Computed values

- Ti2N (P42/mnm), Ir migration by the interstitial mechanism: DFT-r2SCAN transition-state iridium magnetic moment 0 Bohr magnetons, relaxation volume at the saddle point 15.9 Å³, minimum Ir-Ti distance at the transition state 2.19 angstrom, minimum Ir-N distance at the transition state 2.63 angstrom